[PBE+D3(BJ)] TlGaPAs [R3m], (112̄0) slab, 8.3 Å film (remark: doubtful: it includes the strain energy of another functional's geometry): surface energy = 0.66 J/m²
[DFT-PBEsol] Ga₂PAs [P4̄m2], (100) slab, 9.8 Å film: ionization energy = 5.04 eV
[HSE06@PBE] HfZrO4 [Pc], (010) surface, 5.0 Å film: calculated band gap = 5.30 eV
[DFT-r2SCAN] L12 PtNi₃, (111) slab, 6.3 Å film (remark: doubtful): density of states within about 0.2 eV of the Fermi level = 0.927 states/eV per atom, spin polarisation near the Fermi level = -80.55 %
[PET-OMat-S (machine-learned potential)] ZrTaC₂ [R3̄m], (112̄0) slab, 4.8 Å film: surface energy = 3.21 J/m²
[DFT-r2SCAN] Y8Bi3SbS6 [P-6m2] (remark: doubtful: it includes the strain energy of another functional's geometry): formation energy = -1.70 eV per atom
[PBE+D3(BJ)] rock-salt AlAs, (001) slab, 10.6 Å film: density of states within about 0.2 eV of the Fermi level = 0.371 states/eV per atom
[PBE+D3(BJ)] MgZnCl₄ [P2/m]: lattice constant a = 5.818 Å, lattice constant b = 3.584 Å, lattice constant c = 6.203 Å, density = 2.971 g/cm³, mean distance to the nearest neighbour = 2.479 Å, β of the conventional cell = 90.11 °
[PET-MAD-S 1.6 (machine-learned potential)] Al₈C₃Ge₃ [Cm]: formation energy = 0.07 eV per atom
[RPBE] CuGaTe₂ [R3̄m] (remark: doubtful: it includes the strain energy of another functional's geometry): formation energy = -0.07 eV per atom; vs measured: CuGaTe2 (I-42d): formation enthalpy -168.2 kJ/mol, or -0.4358 eV/atom
[DFT-r2SCAN] TaW₃Se₈ [Pmm2]: density of states within about 0.4 eV of the Fermi level = 0.242 states/eV per atom
[PET-OMat-S (machine-learned potential)] Y₂ScGaN₄ [C2/m]: formation energy = -1.29 eV per atom
[DFT-PBEsol] Ti₃NbCN₃ [Cm], (010) slab, 4.5 Å film: work function = 3.61 eV
[DFT (LDA)] Cs2AgAuI3Cl3 [Fmm2]: hole mass (harmonic mean over directions) = 1.114 m_e
[DFT-PBEsol] LiFeP [P4/nmm], Mo substitutional on Fe, 1 in 8 (remark: doubtful): substitution energy = 1.21 eV
[DFT-HSE06] MgIn2TiN4 [P-6m2], (11-20) surface, 8.8 Å film: electron affinity = 3.63 eV
[PET-OMAD-S+D3(BJ) (machine-learned potential)] anti-La2O3-type Mg₃Sb₂, neutral interstitial Li, 45-atom cell, Mg-rich: formation energy = -0.72 eV
[AM05] MoCoNiCu [I4̄m2], (100) slab, 3.6 Å film (remark: doubtful): density of states within about 0.2 eV of the Fermi level = 0.724 states/eV per atom
[DFT-PBE] InAl₂As₃ [P3m1], Sn substitutional on Al (site 1 of 2), under -1% of biaxial strain in the (0001) plane ({111} on the underlying cubic axes), 1 in 8: substitution energy = 1.61 eV
[DFT-PBE] TaPbSe₂ [P6̄m2], (112̄0) slab, 8.5 Å film: work function = 4.04 eV
[r2SCAN+D4] Be₃ZnSTeSe₂ [Cm], (010) slab, 3.8 Å film: electron affinity = 3.49 eV
[DFT-PBEsol] HgPbSTe [R3m], (11-20) surface, 7.2 Å film: electron affinity = 3.92 eV
[PBE+D3(BJ)] HfSnSe4 [C2/m]: volume = 25.2 Å³ per atom
[PET-OMAD-S (machine-learned potential)] Li₄SrP₂ [R3̄m], (101̄0) slab, 3.7 Å film: surface energy = 0.85 J/m²